## Sr2LuV2O7 (I4mm)
PBE+U results
lattice constant a: 3.934 Å
lattice constant c: 19.84 Å

## Al3B5N8 (Pmm2), at 3 GPa
rev-vdW-DF2 results
lattice constant a: 2.698 Å
lattice constant b: 5.912 Å
lattice constant c: 9.686 Å
density: 2.655 g/cm³
mean distance to the nearest neighbour: 1.523 Å
shortest distance from Al to its first shell of neighbours: 1.692 Å

## Sm3Co6Sn5 (Immm)
PBE results
lattice constant a: 4.318 Å
lattice constant b: 9.844 Å
lattice constant c: 12.49 Å

## Fe2Ni2N (P4/mmm), +2.4% biaxial strain in the (001) plane
PBE results
lattice constant a: 3.844 Å
lattice constant c: 3.742 Å
density: 7.302 g/cm³
mean distance to the nearest neighbour: 2.054 Å
shortest distance from Fe to its first shell of neighbours: 1.871 Å
longest distance from Fe to its first shell of neighbours: 2.718 Å

## ordered Hf0.75Zr0.25O2 (Pmm2), +1.6% biaxial strain in the (001) plane
PBE results
lattice constant a: 3.655 Å
lattice constant b: 7.308 Å
lattice constant c: 5.210 Å
density: 9.003 g/cm³
mean distance to the nearest neighbour: 2.081 Å
shortest distance from Zr to its first shell of neighbours: 2.092 Å

## Pb3Ti2SnO9 (Pm), -1.6% uniaxial strain along [010]
PBE results
lattice constant a: 6.299 Å
lattice constant b: 3.801 Å
lattice constant c: 9.206 Å
density: 7.422 g/cm³
mean distance to the nearest neighbour: 2.025 Å
shortest distance from Pb to its first shell of neighbours: 2.459 Å

## TiMo (Pmm2)
r²SCAN results
lattice constant a: 3.174 Å
lattice constant b: 4.493 Å
lattice constant c: 8.991 Å
density: 7.452 g/cm³
mean distance to the nearest neighbour: 2.676 Å
shortest distance from Mo to another atom: 2.592 Å

## ordered CuIn0.5Ga0.5O2 (P-3m1), +1% uniaxial strain along [0001]
PBEsol results
lattice constant a: 3.125 Å
lattice constant c: 11.66 Å
density: 6.325 g/cm³
mean distance to the nearest neighbour: 1.909 Å
shortest distance from O to its first shell of neighbours: 1.844 Å
longest distance from O to its first shell of neighbours: 2.048 Å

## ZrIr4Zn (F-43m), at 1.5 GPa
LDA results
lattice constant a: 7.235 Å
density: 16.23 g/cm³
mean distance to the nearest neighbour: 2.698 Å
shortest distance from Zn to its first shell of neighbours: 2.998 Å
longest distance from Zn to its first shell of neighbours: 3.133 Å
change in volume: -0.549 %

## PbGeCSi (Pm)
PBEsol results
lattice constant a: 6.736 Å
lattice constant b: 3.171 Å
lattice constant c: 8.160 Å
density: 6.241 g/cm³
mean distance to the nearest neighbour: 2.087 Å
β of the conventional cell: 102.4 °

## ordered Hf0.5Zr0.5Se2 (I-4m2), at 4.5 GPa
PBEsol results
lattice constant a: 5.203 Å
lattice constant c: 10.19 Å
density: 7.048 g/cm³
mean distance to the nearest neighbour: 2.603 Å
shortest distance from Hf to its first shell of neighbours: 2.603 Å
longest distance from Hf to its first shell of neighbours: 2.603 Å

## NbMoSe4, freestanding sheet
PBEsol results
lattice constant a: 3.354 Å
lattice constant b: 5.804 Å
mean distance to the nearest neighbour: 2.539 Å
height between the outermost atoms: 3.370 Å
shortest distance from Mo to its first shell of neighbours: 2.531 Å
longest distance from Mo to its first shell of neighbours: 2.539 Å